Task: estimate the r2SCAN+rVV10 result for a (101)-oriented surface of ZnBe4Te5 [I-4m2].
Answer: surface energy 0.63 J/m²

Q: What does r2SCAN+rVV10 give for a (01-13)-oriented surface of NaPrSnS3 [P3m1]?
A: The surface energy is 0.48 J/m².

Task: estimate the r2SCAN meta-GGA result for a (010)-oriented surface of SnGe7B24 [Cm].
Answer: surface energy 1.69 J/m²

Q: What does r2SCAN+rVV10 give for a (11-20)-oriented surface of RaZrS3 [P63/mmc]?
A: The surface energy is 0.55 J/m².

Task: estimate the r2SCAN meta-GGA result for the (100) surface of PbNb2O6 [Pbcn].
Answer: surface energy 0.37 J/m²

Q: What does r2SCAN meta-GGA give for a (201)-oriented surface of MgZrSb [Pnma]?
A: The surface energy is 0.83 J/m².

Q: What does r2SCAN+rVV10 give for a (0001)-oriented surface of KPrSnTeSe2 [P3m1]?
A: The surface energy is 0.36 J/m².

Q: What does r2SCAN meta-GGA give for the (140) surface of Bi2MoO6 [Aea2] (remark: perhaps lowered by a distortion)?
A: The surface energy is 0.53 J/m².

Q: What does r2SCAN meta-GGA give for a (310)-oriented surface of AuSi2As2P [Cmc21]?
A: The surface energy is 0.52 J/m².

Q: What does r2SCAN meta-GGA give for a (201)-oriented surface of SiC2 [P42/mmc]?
A: The surface energy is 1.49 J/m².

Q: What does r2SCAN meta-GGA give for the (331) surface of Mg2NiGa [F-43m] (no spin) (remark: perhaps lowered by a distortion)?
A: The surface energy is 0.76 J/m².

Task: estimate the r2SCAN+rVV10 result for a (001)-oriented surface of stibiotantalite (TaSbO4).
Answer: surface energy 0.83 J/m²